First-principles data

## C2MgN2S2 [P21/c]
PBEsol+D3(BJ)+U results
average electron effective mass: 1.20 mₑ

## In2AgAsS2 [I-4m2]
SOGGA11 results
average electron effective mass: 0.11 mₑ

## Sr4Po3S [Pm-3m]
MGGAC results
average electron effective mass: 0.36 mₑ

## TlAsF4 [C2]
GGA-PBEsol results
average electron effective mass: 1.34 mₑ